Calculated properties

crystal  system  method  remark  result
clean AlN(0001) 2x2, Al adatom model  neutral Sc atom on Al's site, periodic surface cell, 1.00 nm²  ωB97M-V//r2SCAN+rVV10  r2SCAN+rVV10 missed its lab check; includes a rearrangement of the surface  ΔE_seg from layer 5 to an adatom position (negative values favour segregation) 0.41 eV
clean (111)B surface of InAs with 2×2 reconstruction  neutral P atom on As's site, periodic surface cell, 1.92 nm²  r2SCAN+rVV10  this method missed its lab check  ΔE_seg from layer 5 to an adatom position (negative values favour segregation) 0.14 eV; segregation energy from the fifth atomic layer to an adatom-bearing site in the top atomic layer (negative if favorable) 0.02 eV; segregation energy to a threefold site of the outermost atomic layer from the fifth (negative values favor segregation) 0.17 eV; segregation energy from the fifth to the third atomic layer (negative if favorable) -0.07 eV